Computed values

r²SCAN gives a (201)-oriented surface of tetragonal CuNi2Ti4V (P4/mmm, no. 123) a specific surface energy of 1.95 J/m^2.

r²SCAN predicts that a (11-20)-oriented surface of trigonal C6N12Na3PbTi2 (P-31m, no. 162) has a specific surface energy of 0.23 J/m^2.

r2SCAN+rVV10 gives a (1-11)-oriented surface of triclinic NO2 (P-1, no. 2) a specific surface energy of 0.16 J/m^2.

r²SCAN gives a (110)-oriented surface of cubic CCr3Ni3 (Fd-3m, no. 227) a specific surface energy of 2.40 J/m^2.